Computed values

formula, case, method, remark, enthalpy of mixing from the two-dimensional end members HfPtS4 and SnPtS4 of the same structure type [meV per atom]
HfSnPt2S8, freestanding sheet, GGA-PBE, doubtful: it includes the strain energy of another functional's geometry, 19.68